First-principles data

Compound  Space group  System  Functional  Remark  Surface energy σ [J m⁻²]
thallium zinc tin telluride Tl2ZnSnTe4  I-42m, #121  (110) surface plane  r²SCAN+rVV10  may be polar  0.56